Computed values

When ordered Zr0.5Ti2.5Fe2Cu in I4/mmm is calculated with MS2 (remark: doubtful: it includes the strain energy of another functional's geometry), the ΔHf is -0.27 eV/atom. We ran B3LYP on La3Y2ScO9 in Cm and found that its theoretical largest Eg near the Fermi energy is 5.656 eV and its theoretical energy gap between occupied and unoccupied states is 5.656 eV. When TaNbMo2P4 in P3m1 is calculated with hybrid DFT (HSE06) (remark: doubtful: it includes the strain energy of another functional's geometry), the ΔHf is -0.91 eV/atom. We ran DFT-PBEsol on oxygen-site chlorine (site 1 of 3) in huntite-type TbAl3B4O12 (substituted fraction x = 1/24) and found that its energy of substitution is 6.06 eV. We ran SevenNet-0 (machine-learned potential) on gold-site nickel (14-fold site) in Ca4Au3Sb in I4/mmm (substituted fraction x = 1/12) and found that its energy of substitution is 1.62 eV. When MgY4AuZn2 in R-3m is calculated with DFT-PBEsol, the density of states N(E) averaged over approximately EF ± 0.4 eV is 0.837 states/eV per atom. When arsenic-site antimony in Ba3Ca3As2P4 in P-62m (substituted fraction x = 1/6) is calculated with DFT-PBEsol, the energy of substitution is 0.28 eV. When the (010) surface of CaIrO4 in P21/c (7.7 Å film) is calculated with hybrid DFT (HSE06) (remark: doubtful), the net magnetization is 0.16 μB/atom.